formula; symmetry; case; theory; local magnetic moment on In in the transition state [μB]; defect relaxation volume in the saddle-point configuration [Å³]; d_min(In-Cu) at the TS [Å]; d_min(In-Al) at the TS [Å]
copper dialuminide; #140; In diffusion via vacancies, on Al's site, paired with a vacancy of Al; r2SCAN; 0.0; 8.1; 2.48; 2.71